Calculated properties

a mean-field microkinetic model on r2SCAN+rVV10//rev-vdW-DF2 (worse than guessing on published processes) predicts that three-step thermal ALD of W on the W(110) surface with sequential WCl₅, O₂ and CH₃OH exposures (doses: 10 Pa for 2 s then 100 Pa for 10 s then 100 Pa for 10 s, with 5 s purges) (remark: this model missed its lab check; saturation is unsure, as dense layers rebuild the surface; no growth of W, with solid W17O47 favoured; that may be false, as this functional puts deposition too far uphill) has a net GPC (W, 100 °C) of 0.00 atoms/nm², a net GPC (W, 200 °C) of 0.00 atoms/nm², a net GPC (W, 300 °C) of 0.00 atoms/nm² and a net GPC (W, 400 °C) of 0.00 atoms/nm².